Calculated properties

According to rev-vdW-DF2, the reaction MoO2(acac)2* → MoO2(CH3C(O)CC(CH3)O)(acac)* + H* on Mo(110) precovered with 4.6 H per nm² (1.75 nm² cell, acac: acetylacetonate) has a C-H bond length in the transition state (breaking bond) of 1.57 Å, a magnitude of the imaginary vibrational wavenumber at the saddle point, slab kept rigid of 1131 1/cm, a q_ads(TS), net Bader charge of -2.79 e and a ZPE difference between transition state and initial state of -0.16 eV.
At the TASK level, the nitrogen vacancy with an added hydrogen atom near the interface of Si3N4 deposited on the polar faces of GaN (interface 2 between GaN (N face, (000-1)) and amorphous Si3N4, 1.4 Å into the Si3N4) (remark: one site in one model; shallow levels aren't counted; the passivant doesn't stay bonded at the defect; its depth differs with its charge) shows a thermodynamically stable charge state for E_F at the GaN valence band maximum of 2 e and a stable defect charge state at E_F = E_C of GaN of 0.00 e.
According to r²SCAN, an ordered alloy formed by replacing 1 out of every 16 Ge atoms with In in germanium in #227 (charge-neutral Ge15In cell with F-43m symmetry, sheared on the (111) plane in the [11-2] direction, remaining stresses relaxed to zero) (remark: not checked against measurements; earlier instabilities weren't tested) has an ideal shear strength τ_max (first peak of true stress vs. strain) of 5.42 GPa, an engineering shear strain at peak shear stress of 25.9 % and a relative change in ideal shear strength τ_max vs. the pure host of -12.4 %.
At the r²SCAN with half a core hole level, an O atom (neighbours Ga at 1.82 Å (which has 4 O), Ga at 1.85 Å (4 O), Ga at 1.91 Å (4 O); 2.44 Å from the defect) at an O vacancy (charge +2; the missing O was bonded to 3 Ga; nearest metals Ga at 2.1 Å, Ga at 2.4 Å, Ga at 3.0 Å, Ga at 3.1 Å and Ga at 3.6 Å) in amorphous In-Ga oxide (In:Ga = 1:5) (1 eV broadening, energy scale calibrated to ZnO's measured peak) (remark: such values missed their lab check; a learned potential made the glass; includes a lasting rearrangement of the glass) shows an O K-edge absorption onset at a cross section of 0.25 Mb of 533.16 eV, an O K-edge XAS centroid (528–548 eV) of 539.38 eV, a position of the 1st of 2 absorption peaks at the O K edge of 535.5 eV and an energy of the 2nd of 2 peaks in the O K-edge XANES of 538.4 eV.
According to PBEsol on r²SCAN geometries, amorphous MgAl2O4 with one added Ru atom (q = +4 e, Fermi level in mid-gap, arithmetic mean over the global-minimum sites of the cells) (remark: not checked against measurements; a learned potential made the glass) has an E_sol (ref. bulk Ru) of 6.56 eV and a dissolution energy with respect to a free Ru atom of -1.21 eV.
At the ωB97M-V/C-PCM//B3LYP-D4 level, the aqueous cleavage of the Y-O bond of Y(OH)2(H2O)-OSi(OH)3 (a cluster model of a silicate of Y) by HF2⁻ (3 further explicit waters, etchant at 1 mol/L, a path on which the metal first binds the new group) (remark: this method missed its lab check; includes the metal's uptake of water; the metal may hold too few waters; forms with a further bridge, which can be much lower, were left out) shows a Gibbs free energy change from the separated reactants to the product complex at 25 °C of -135.7 kJ/mol.
At the r²SCAN level, Re diffusion via vacancies in Al3Ni2 in #164 (Ni sublattice, paired with V_Ni, rich limits at the elemental references or the onset of spontaneous vacancy formation, other compounds not considered) (remark: this method missed its lab check; diffusion in real samples may be far faster) shows a diffusion activation energy at the equilibrium vacancy concentration under Ni-rich conditions of 4.38 eV and a diffusion activation energy at the equilibrium vacancy concentration under Al-rich conditions of 2.78 eV.
According to HSE06 on r²SCAN geometries, an O atom (bonded to 4 In; 2.96 Å from the defect) at an O vacancy (charge 0; the missing O was bonded to 2 In and 2 Zn; nearest metals In at 1.7 Å, In at 2.0 Å, Zn at 2.1 Å, Zn at 2.5 Å and In at 3.6 Å) in amorphous ternary oxide containing indium and zinc in a mole ratio of 1 to 1 (remark: such values missed their lab check; a learned potential made the glass) has a C_Q (e²qQ/h) of ¹⁷O of 1.71 MHz.
At the r²SCAN level, wurtzite Al0.75Sc0.25N with Mg on 4.17% of the cation sites and Si on 4.17% of the cation sites (stress-free, one quasi-random Al32Sc12Si2Mg2N48 cell, lowest unconstrained path found for polarization reversal in 48 formula units) (remark: not checked against measurements) shows a ferroelectric switching barrier of 75.2 meV per formula unit.
At the RPBE at r²SCAN's lattice level, vanadium at the Si position paired with the C self-interstitial in 4H-carborundum (4H polytype, charge +3, Cs symmetry, local vibrational mode: the 2nd highest of 4) (remark: may lie within the host's longitudinal optical band) shows a mode frequency (harmonic) of 957 1/cm.
According to rev-vdW-DF2, a single Hf impurity on a subsurface Ni site 3.4 Å deep in ferromagnetic Ni(100) has a height of Hf relative to the top atomic plane of the clean surface of -3.40 Å, a deviation of the hafnium atom from the regular lattice position of 0.05 Å, a distance between Hf and the closest Ni atom of 2.51 Å, a q_Bader(Hf) of 1.38 e, a change in slab magnetic moment of -3.8 μ_B and a maximum host-atom displacement of 0.14 Å.
According to r²SCAN, wurtzite-type Zn0.67Mg0.33O containing In at 4.17% of cation sites and charge-balancing cation vacancies at 2.08% of cation sites (fully relaxed, single Zn29Mg16In2O48 SQS, single domain) (remark: the same calculation in r2SCAN+rVV10 missed its lab check) has a d31 of -9.0 pm/V and a d15 of -9.7 pm/V.
According to rev-vdW-DF2, an ordered monolayer of the phosphonic acid C12H27O3P (R-PO(OH)2 → RPO3H* + H*, R = dodecyl, H* on a surface anion) on bare RuO2(110) (5.1 molecules per nm², 2 per cell) (remark: not checked against measurements; r2SCAN+rVV10's magnetism here may be an artefact; not every molecule is bonded to the surface; protons moved, so the layer isn't quite the equation's product; without spin, though the layer may be magnetic) has a ΔE_rxn per molecule (vs uncoated surface + gas, negative if favourable) of -3.32 eV and an areal reaction energy ΔE/A (uncoated surface and gas as reference, ΔE < 0 favorable) of -16.9 eV/nm².
At the optB86b-vdW level, a parallel bilayer of WS2 sliding from AbA BcB to AbA CaC stacking (at -1% biaxial strain, sites lettered from the bottom, anions in capitals) (remark: not checked against measurements; this method probably binds layers somewhat too strongly) shows a layer-layer binding energy of 24.96 meV/Å^2, a barrier height along the sliding path of 13.95 meV per unit cell and an area-normalised energy barrier to interlayer sliding of 1.637 meV/Å^2.
According to transition-state theory on HSE06-D3(BJ)//r²SCAN+rVV10, the ligand transfer F* + SiCl3(CH3) → Cl* + SiFCl2(CH3), which hands Cl to a top Zr atom (originally bonded to 6 F) on ZrF4 (β polymorph), (-111) surface (simulation cell with a 1.80 nm² cross-section parallel to the surface) (remark: r2SCAN+rVV10 missed its lab check on barriers) has a log10 of the gas-surface reaction rate per open site in s⁻¹ at 1 Torr and 150 °C, gas phase as the initial state of -4.8, a log10 of the gas-surface reaction rate per open site in s⁻¹ at 1 Torr and 250 °C, gas phase as the initial state of -3.8, a log10 of the gas-surface reaction rate per open site in s⁻¹ at 1 Torr and 350 °C, gas phase as the initial state of -3.2, a log10 k_ads→TS (s⁻¹) at 150 °C, adsorbed state as reactant of 0.0, a log10 k_ads→TS (s⁻¹) at 250 °C, adsorbed state as reactant of 2.3 and a log10 k_ads→TS (s⁻¹) at 350 °C, adsorbed state as reactant of 3.8.
At the r²SCAN+rVV10 level, the reaction Si-Si + CH3OH → Si-OCH3 + H-Si of one molecule with one Si-Si bond in amorphous hydrogenated silicon with 10 at.% hydrogen content (simulated as H12Si108) (for cleavage of one 2.47 Å bond selected for a low saddle-point energy, between the attacked Si (bonded to 4 Si) and the leaving Si (bonded to 4 Si, at 102°, 104° and 135° to the bond)) (remark: not checked against measurements; a learned potential made the glass; other bonds change too; some cells of the glass have a lower form) shows a relative energy ΔE of the reactant complex (free gas + empty glass = 0) of -0.44 eV.